MEAM (force field) predicts that Co₁₅Al₄ (P4/mmm) has an elastic constant C44 of 113.9 GPa and a Poisson's ratio (Hill average) of 0.284.
PBEsol gives Li₃TaSe₂Te₂ (Cc) (remark: doubtful) a mean electron mass of 1.34 electron masses.